compound & space group & case & theory & remark & result \\
\hline
CuSe$_{2}$Cl & P2$_{1}$/c & nanosheet, number of layers: 5 & r2SCAN+D3(BJ) & - & CBM effective mass 0.91 m0 \\
TiIrCoAl & P4mm & (110) surface, 8.5 Å film & PBEsol & - & surface energy 1.88 J m-2 \\
NiAg2Cu5 & R3m & - & r2SCAN & - & density of electronic states g(E) within roughly 0.4 eV on either side of the Fermi level 0.438 states/eV per atom; spin polarization ratio near the Fermi energy -26.29 %; highest spin magnetic moment among all atomic sites 0.436 μ_B \\
ordered Ba$_{0.5}$Sr$_{0.5}$Au$_{2}$ & Immm & (1 0 0)-oriented surface, 9.5 Å thin film & BEEF-vdW & doubtful & density of electronic states g(E) within roughly 0.2 eV on either side of the Fermi level 0.343 states/eV per atom \\
UAu$_{2}$Sn & R$\bar{3}$m & bismuth substitutional on tin (Bi$_{Sn}$), substitution level 1/8 & PBEsol & - & density of electronic states g(E) within roughly 0.4 eV on either side of the Fermi level 1.753 states/eV per atom; net spin magnetic moment per cell 0.000 μ_B; highest spin magnetic moment among all atomic sites 2.078 μ_B \\
LaPd2F8 & C2/m & Ni substituting for Pd, 1 in 6 & r2SCAN & - & highest spin magnetic moment among all atomic sites 1.853 μ_B \\
YIrO$_{5}$ & C2/c & fluorine substitutional on oxygen (F$_{O}$) (site 1 of 3), substitution level 1/20 & SevenNet-l3i5 (machine-learned potential) & - & substitution energy -1.95 eV \\
Hf$_{3}$S$_{2}$Se$_{2}$Te$_{2}$ & C2 & nanosheet, 1 monolayer & mBEEF & doubtful: it includes the strain energy of another functional's geometry & E$_{f}$ -1.31 eV atom⁻¹ \\
Ru$_{3}$Ir & Pmmn & - & LDA & - & density of electronic states g(E) within roughly 0.2 eV on either side of the Fermi level 0.829 states/eV per atom \\
Zr$_{2}$WTi$_{2}$C$_{5}$ & R$\bar{3}$m & silicon substitutional on carbon (Si$_{C}$) (next to 6 Ti), substitution level 1/20 & r2SCAN+SOC & doubtful: it includes the strain energy of another functional's geometry & substitution energy 2.86 eV \\
Al$_{4}$In$_{2}$N$_{5}$As & P1 & - & PBEsol & - & CBM effective mass 0.18 m0 \\
BaPdGe$_{2}$ & R$\bar{3}$m & neutral vacant palladium site (Va$_{Pd}$), supercell of 52 atoms & r2SCAN+SOC & - & density of electronic states g(E) within roughly 0.4 eV on either side of the Fermi level 0.316 states/eV per atom \\
HfTaSi & I4/mmm & (001) surface, 7.2 Å film & MACE-MPA-0 (machine-learned potential) & - & surface energy 1.75 J m-2 \\
RaAs$_{2}$O$_{6}$ & P$\bar{3}$1m & (10$\bar{1}$1)-oriented surface, 13.9 Å thin film & BEEF-vdW & - & electron affinity 3.57 eV \\
Au$_{2}$In$_{6}$Sn & P$\bar{3}$m1 & (10$\bar{1}$0)-oriented surface, 4.0 Å thin film & PBEsol & - & work function φ 4.03 eV \\
Ce$_{2}$S$_{3}$O & Pn$\bar{3}$m & - & SevenNet-0 (machine-learned potential) & - & E$_{f}$ -1.92 eV atom⁻¹ \\
CoCr2Te4 & C2/m & (110) surface, 11.2 Å film & r2SCAN & - & net spin moment 1.06 μB per atom \\
GdSeO$_{3}$Cl & Pnma & (0 1 0)-oriented surface, 3.5 Å thin film & r2SCAN & - & IP 7.25 eV \\
Fe$_{4}$CoNi$_{11}$ & P4/mmm & - & r2SCAN & doubtful: it includes the strain energy of another functional's geometry & E$_{f}$ -0.12 eV atom⁻¹ \\
Ba$_{2}$IrPdIn$_{4}$ & Amm2 & - & PET-OMat-S (machine-learned potential) & - & E$_{f}$ -0.47 eV atom⁻¹ \\
ordered Hg$_{0.25}$Zn$_{0.75}$S$_{0.75}$Te$_{0.25}$ & P3m1 & (11$\bar{2}$0)-oriented surface, 6.0 Å thin film & HSE06 & - & electron affinity 3.59 eV \\
V$_{2}$Ru & P$\bar{3}$m1 & - & PET-OMat-S (machine-learned potential) & - & bulk modulus K 222 GPa \\
Ca$_{3}$La$_{5}$Se$_{8}$ & R$\bar{3}$m & - & LDA & - & density of electronic states g(E) within roughly 0.4 eV on either side of the Fermi level 0.518 states/eV per atom \\
MnAgIn2Se4 & I-42m & P substituting for Se, 1 in 16 & PBEsol & - & density of electronic states g(E) within roughly 0.4 eV on either side of the Fermi level 0.293 states/eV per atom; spin polarization ratio near the Fermi energy -57.17 %; net spin magnetic moment per cell 17.77 μ_B; highest spin magnetic moment among all atomic sites 3.995 μ_B \\
V2WSi6 & C222 & (001) surface, 12.7 Å film & r2SCAN & - & density of electronic states g(E) within roughly 0.2 eV on either side of the Fermi level 0.480 states/eV per atom; spin polarization ratio near the Fermi energy -12.84 %; highest spin magnetic moment among all atomic sites 1.375 μ_B \\
MgYAuCu & - & (110) thin film, ~7 Å thick, outermost Au replaced by Li & r2SCAN & doubtful & density of electronic states g(E) within roughly 0.2 eV on either side of the Fermi level 0.662 states/eV per atom \\
AuCu5 & P-62m & (10-10) surface, 7.8 Å film & HSE06 & doubtful: it includes the strain energy of another functional's geometry & surface energy 1.40 J m-2 \\
NaTmS$_{2}$O$_{8}$ & P2$_{1}$/m & (0 1 0)-oriented surface, 10.3 Å thin film & PBEsol & - & electron affinity 6.91 eV \\
beta-CuI & P$\bar{3}$m1 & nanosheet, 1 monolayer & r2SCAN+D3(BJ) & - & cleaving energy 0.29 J m-2 \\
gray As & R-3m & sheet, 2 layers & G0W0+BSE & - & electron–hole binding energy of the lowest direct excitonic state 0.337 eV; photon energy of the first optically allowed exciton resonance 2.439 eV \\
Zr4NiCu & I422 & (100) surface, 13.1 Å film & HISS & - & density of electronic states g(E) within roughly 0.2 eV on either side of the Fermi level 0.793 states/eV per atom \\
Ni$_{4}$Au$_{2}$CuAg$_{2}$ & C2/m & - & HISS & doubtful: it includes the strain energy of another functional's geometry & mixing energy relative to Ni$_{4}$Au$_{2}$Ag$_{3}$ and Ni$_{4}$Au$_{2}$Cu$_{3}$ in the C2/m structure 11.58 meV atom⁻¹ \\